DFT-HSE06 gives the potassium copper sulfide KCuS in Cmcm a calculated electronic band gap of 1.67 eV.
DFT-HSE06 predicts that BaC2 (barium acetylide) in C2/m (constrained to the CaC2 lattice) has a calculated electronic band gap of 2.36 eV.
HSE12 gives In7AlP8 in Amm2 a calculated electronic band gap of 1.95 eV.
DFT-r2SCAN predicts that the W-Mn-Fe-Ga compound WMnFeGa in P4_222 (at 5 gigapascals) has a calculated electronic band gap of 0.00 eV.